Simulation summary

[vdW-DF-C09] tetragonal CHN: average volume per atom = 11.8 Å³/atom
[RS-DDH] Na3HF2 (Immm, orthorhombic): calculated band gap Eg = 8.36 eV
[r²SCAN+D4] Na2LaBiSe4 (P2/m, monoclinic): relative permittivity εr (electronic contribution, averaged over directions) = 6.887, polarization-averaged long-wavelength refractive index = 2.624
[HSEsol] FePt2Ni (P4/mmm, tetragonal), -1.5% [001] uniaxial strain: electronic DOS in a window of about ±0.2 eV centered on the Fermi energy = 0.289 states/eV per atom, spin polarization near the Fermi level = -45.25 %, largest on-site spin moment = 3.729 Bohr magnetons, E_strained − E_unstrained = 2.035 meV/atom, longitudinal stress in uniaxial tension (+) or compression (−) = -2.998 GPa
[DFT (LDA)] AgInC4N4 (P-43m, cubic), pressurized to 1.5 GPa: lowest Γ-point phonon frequency excluding acoustic modes (imaginary reported as negative) = -49.39 cm^-1, relative permittivity εr (electronic contribution, averaged over directions) = 2.486, polarization-averaged long-wavelength refractive index = 1.577, signed birefringence (nε − nω) = 0.000
[PET-OMAD-S+D3(BJ) (machine-learned potential)] CNH6F (R3m, rhombohedral), ε_biax = +1.5% in the (0001) plane: average volume per atom = 8.1 Å³/atom
[DFT-PBEsol] Li2YSbTe2Se2 (P2/m, monoclinic): bulk elastic modulus = 38 GPa
[DFT-HSE06] Ba2ZnO3 (Immm, orthorhombic): calculated band gap Eg = 3.38 eV
[DFT-PBEsol] Mg6TeS4Se (Cm, monoclinic): static dielectric constant ε0 = 7.5
[DFT-r2SCAN] V2MoPd (P4/nmm, tetragonal): basal-plane resistivity due to electron-phonon scattering at 300 K = 18.14 uOhm cm, phonon resistivity ρph parallel to c at T = 300 K = 37.95 uOhm cm, λe-ph = 0.436, 300 K electron mean free path = 6.808 nm
[LDA (VWN)] ordered Mg0.75Zn0.25Se (Amm2, orthorhombic), ε_biax = +2% in the (010) plane: calculated min. direct gap = 1.697 eV
[AM05] W3Cr5 (P4/mmm, tetragonal), with the lattice vectors of V3Cr5: electronic DOS in a window of about ±0.2 eV centered on the Fermi energy = 0.570 states/eV per atom